Calculated properties

When rock-salt BaSe in Fm-3m (+0.8% biaxial strain in the (001) plane) is calculated with rev-vdW-DF2, the energy relative to the unstrained cell is 1.409 meV/atom and the mean in-plane stress, positive in tension is 0.757 GPa.